Computed values

formula; space group; case; method; remark; energy of formation [eV]
cubic Ti3NbN; Pm-3m; neutral nitrogen-site vacancy (VN), relative to the pure elements, supercell of 35 atoms; r2SCAN; -; 4.50
TiNbMoAl5; P4/mmm; neutral Al vacancy (next to 6 Al, 2 Mo, 2 Nb and 2 Ti), 32-atom cell, from the pure elements; rev-vdW-DF2; doubtful: it includes the strain energy of another functional's geometry; 1.89
orthorhombic Ga5NAs4; Imm2; neutral gallium-site vacancy (VGa) (next to 1 N), relative to the pure elements, supercell of 30 atoms; OFR2; doubtful: it includes the strain energy of another functional's geometry; 3.36
Sn3Ge2Se10; P-3m1; neutral Ge-on-Se antisite (site 5 of 5), 45-atom cell, from the pure elements; r2SCAN+rVV10; doubtful: it relaxed to a cell whose proportions differ from the given one's by over 8%; 0.48
tetragonal TiMo5Pt2; P-4m2; neutral hydrogen interstitial defect (H_{i}), relative to the pure elements, supercell of 32 atoms; HSE06; doubtful: it includes the strain energy of another functional's geometry; -0.16
tetragonal ordered Zr2.5Ti0.5Zn2; P4/mmm; neutral titanium-site vacancy (VTi), relative to the pure elements, supercell of 40 atoms; PET-OMAD-S (machine-learned potential); doubtful: it relaxed to a cell whose proportions differ from the given one's by over 8%; 2.01
triclinic ordered Ta1.5Nb0.5O5; P1; neutral tantalum-site vacancy (VTa) (site 1 of 3), relative to the pure elements, supercell of 28 atoms; HSE06; -; 14.01
orthorhombic LaTa3O9; Pnma; neutral antisite tantalum on the lanthanum sublattice (TaLa), relative to the pure elements, supercell of 52 atoms; PBEsol; -; 6.32